Computed values

A Zn atom (neighbours O at 1.97, 1.97, 2.07 and 2.14 Å; H at 1.70 Å; nearest metal Zn at 2.87 Å; 1.7 Å from the defect) at interstitial H (charge 0; as H on metal; nearest metals Zn at 1.7 Å, Zn at 1.8 Å, Ga at 2.9 Å, Zn at 3.4 Å and Zn at 3.5 Å) in amorphous InGaZnO4 (cooled at 3 K/ps) was studied in HSE06 on r2SCAN geometries (remark: a learned potential made the glass; this form is never the stable one in HSE06), where its s contribution to the local spin moment in the PAW sphere equals -0.011 electrons, its l = 1 projected spin population in the atom's PAW augmentation sphere equals 0.014 electrons and its net spin of d character in the atom's projector augmented-wave sphere equals 0.067 electrons.